| compound | symmetry | case | functional | density of states within about 0.2 eV of the Fermi level [states/eV per atom] |
|---|---|---|---|---|
| Ti4C3Si | Pmm2 | - | optB88-vdW | 0.469 |
| GeIn2S2Te2 | R3m | on the lattice of SnIn2S2Te2 | HSE | 0.210 |